We ran ωB97M-V//ωB97X-D3(BJ) on the gas-phase ion-pair formation e⁻ + MgCpH → MgH⁺ + Cp⁻ + e⁻ (remark: not checked against measurements) and found that its thermochemical reaction threshold ΔE(0 K) is 8.78 eV.
We ran RPBE-D3//r2SCAN+rVV10 on ZnEt2 adsorbed on bare monoclinic ZrO2(-111) (non-dissociative adsorption, θ = 0.75 nm⁻²) (remark: not checked against measurements) and found that its binding energy to the surface (negative if bound) is -0.97 eV.
When the jump of one solute Cu atom into a neighboring Nb vacancy in Nb in Im-3m (2.86 Å jump with fractional vector 0.5, 0.5, 0.5) is calculated with RPBE + a wind-force scattering model (remark: the same calculation in r2SCAN missed its lab check; its sign is often wrong in transition metals), the electromigration wind-force coefficient K, Z*_wind × ρ, with j parallel to the jump vector (negative = force in the direction of electron flow) is 43 uOhm cm.
We ran vdW-DF2 on HNMe2 adsorbed on Mo(110), with half a layer of O in threefold hollows (2×1) (coverage 0.89 per nm², intact) and found that its shortest bond length between an N atom of the adsorbate and an Mo atom of the surface is 2.49 angstrom.
We ran r2SCAN+rVV10 with HSE06 band edges + a polaron self-interaction correction on a K-for-B substitution in h-boron nitride and found that its ZPL position for electron capture by a center of charge -1 is 1.84 eV, its structural relaxation energy after a defect of charge -1 captures an electron is 0.65 eV, its average vibrational quantum for electron capture by a centre of charge -1 is 128 meV, its lower limit on the Huang–Rhys factor for electron capture by a center of charge -1 is 5.1, its classical electron capture barrier ΔEb (initial charge -1) is 0.54 eV and its emission linewidth at 300 K for electron capture by the -1 charge state is 0.68 eV.
We ran r²SCAN on an O atom (bonded to 1 In and 2 Ga; 2.77 Å from the defect) at an O vacancy (charge +2; the missing O was bonded to 3 Ga; nearest metals Ga at 1.7 Å, Ga at 2.1 Å, Ga at 2.2 Å, Ga at 2.4 Å and Ga at 3.2 Å) in a-In-Ga-O (cation ratio In:Ga = 1:5) (remark: not checked against measurements; a learned potential made the glass; without the cell's charged background, about 0.2 eV higher per unit of positive charge; with the core hole its sign may differ) and found that its initial-state O 1s core-level shift (CLS) from the mean O binding energy in the defect-free film is -0.42 eV and its initial-state oxygen 1s core-electron binding energy minus that of the same atom without the defect is 0.45 eV.
When an In atom (bonded to 6 O; to 5 O without the defect; 2.81 Å from the defect) at interstitial H (charge +1; as a hydroxyl; nearest metals Zn at 2.5 Å, Ga at 2.5 Å, In at 2.6 Å, In at 2.8 Å and In at 2.9 Å) in amorphous InGaZnO_x (In/Ga/Zn molar ratio 3/1/2) is calculated with r²SCAN (remark: not checked against measurements; a learned potential made the glass; without the cell's charged background, about 0.2 eV higher per unit of positive charge; with the core hole its sign may differ), the initial-state In 1s core-level shift (CLS) from the mean In binding energy in the defect-free film is -0.09 eV and the initial-state indium 1s core-electron binding energy minus that of the same atom without the defect is 0.10 eV.
When an In atom (bonded to 6 O at 2.01 to 2.29 Å) in non-crystalline InGaZnO4 formed by cooling at 3 kelvin per picosecond (defect-free, melt-quenched sample 8) is calculated with HSE06 on r2SCAN geometries (remark: such values missed their lab check, which had only other elements; a learned potential made the glass), the C_Q(¹¹⁵In) is -322 MHz.
When a Cd-for-In substitution in Al7InN8 in Cm (atomically ordered alloy) is calculated with r2SCAN with HSE06 band edges + a polaron self-interaction correction (remark: may be too deep; the host's gap may be too narrow; this method missed its lab check), the acceptor ionization energy (0/-) is 1.26 eV and the (0/-) charge transition level below the CBM is 3.27 eV.
When gaseous FeOF (name: fluorooxoiron) is calculated with ωB97M-V//ωB97X-D3(BJ) (remark: the quartet is spin-contaminated, so the true gap may differ much; a ground state's spin is unsure), the ΔEel(sextet → quartet) is 0.00 eV.
When 4-layer WSe2 with AbA BcB AbA BcB stacking (stacking sequence read from the bottom up, capital letters denote anions) is calculated with DFT-LDA (remark: not checked against measurements), the vacuum-aligned VBM (upper-side vacuum) is -5.113 eV and the CBM energy referenced to the top-surface vacuum level is -4.089 eV.
When a free-standing 0.74 nm thick (10-10) film of vanadium disilicide in P6222 ([0001] transport at 300 K, 11-atomic-layer slab with two Si-terminated surfaces, each cleaved 0.64 Å above the underlying Si layer) is calculated with PBEsol on rescaled r2SCAN geometries (remark: not checked against measurements), the ballistic conductance per width G/W at -0.2 eV relative to the Fermi level is 3.48 G₀/nm, the ballistic conductance per width G/W at -0.1 eV relative to the Fermi level is 3.25 G₀/nm, the ballistic conductance per width G/W at +0.1 eV relative to the Fermi level is 4.11 G₀/nm and the ballistic conductance per width G/W at +0.2 eV relative to the Fermi level is 3.68 G₀/nm.